Crystal; Space group; System; Theory; Result
Hg₂NbF₆; #162; -; LDA; density of states within about 0.4 eV of the Fermi level 0.093 states/eV per atom
ZrTe2; C2/m; Bi substituting for Te, 1 in 24; r2SCAN+SOC; density of states within about 0.4 eV of the Fermi level 0.295 states/eV per atom
Zr₅TiC₆; #12; -; r2SCAN; density of states within about 0.4 eV of the Fermi level 0.139 states/eV per atom
GdPd2O4; I41/a; neutral B interstitial, 28-atom cell; BEEF-vdW; "density of states within about 0.4 eV of the Fermi level 0.195 states/eV per atom; spin polarisation near the Fermi level 1.79 %; net spin moment of the cell 27.98 μB; largest spin moment on one atom 6.751 μB"
Ta₂NbIn₂S₆; #5; Ta_{In} (q = 0), 33-atom host supercell; HSE06; density of states within about 0.4 eV of the Fermi level 0.239 states/eV per atom
NbRuCu₄; #216; -; r2SCAN; density of states within about 0.4 eV of the Fermi level 0.573 states/eV per atom
NiAgCu₅; #107; -; vdW-DF3-opt1; density of states within about 0.4 eV of the Fermi level 0.540 states/eV per atom
BaAuZn₂Ga; #107; Hf_{Ba}, 1/5 substitution; HISS; density of states within about 0.4 eV of the Fermi level 0.365 states/eV per atom
UNi₄Zn; #216; Ga_{Zn}, 1/4 substitution; HLE17; density of states within about 0.4 eV of the Fermi level 1.929 states/eV per atom
Ti₅GaSb₂; #140; -; r2SCAN-L; density of states within about 0.4 eV of the Fermi level 0.890 states/eV per atom
Mg2ZrPt3; P-3m1; -; rev-vdW-DF2; density of states within about 0.4 eV of the Fermi level 0.492 states/eV per atom
CaLaAuCu; #216; -; HSE06; density of states within about 0.4 eV of the Fermi level 0.567 states/eV per atom
FrGaP; #71; V_{Fr} (q = 0), 30-atom host supercell; r2SCAN+SOC; density of states within about 0.4 eV of the Fermi level 0.209 states/eV per atom
Ba₂Sr₂Zn; #139; Ca_{Ba}, x_Ca = 25%; rev-vdW-DF2; density of states within about 0.4 eV of the Fermi level 1.166 states/eV per atom
Ta₂Ti₃C₅; #166; Ge_{C} (next to 6 Ti), 1/20 substitution; BEEF-vdW; density of states within about 0.4 eV of the Fermi level 0.302 states/eV per atom
La3Co3Ni3As5P; P2; far pair; OFR2; density of states within about 0.4 eV of the Fermi level 0.613 states/eV per atom
PtIn₂; #225; Cd_{Pt}, x_Cd = 12.5%; PBEsol; density of states within about 0.4 eV of the Fermi level 0.401 states/eV per atom
Ca₂YAg; #99; V_{Ag} (q = 0), 32-atom host supercell; PBEsol; density of states within about 0.4 eV of the Fermi level 1.196 states/eV per atom
Sc8Ta; I4/mmm; -; r2SCAN+SOC; density of states within about 0.4 eV of the Fermi level 1.407 states/eV per atom
Pt₁₂Ni₃Cu; #123; Ag_{Pt} (site 3 of 5), x_Ag = 8.33%; LDA; "density of states within about 0.4 eV of the Fermi level 1.339 states/eV per atom; spin polarisation near the Fermi level -15.49 %; largest spin moment on one atom 0.553 μB"
Au₁₄CuGe; #38; Cu_{Au} (q = 0) (site 2 of 7), 32-atom host supercell; r2SCAN; density of states within about 0.4 eV of the Fermi level 0.311 states/eV per atom
monoclinic BaBiO3; C2/m; -; HSE06; density of states within about 0.4 eV of the Fermi level 0.015 states/eV per atom
infinite-layer SrCuO₂; #123; Sc_{Sr}, 1/8 substitution; HSE12s; density of states within about 0.4 eV of the Fermi level 0.131 states/eV per atom
ordered WSnS₃.₅Se₀.₅; #8; -; PBEsol; density of states within about 0.4 eV of the Fermi level 0.380 states/eV per atom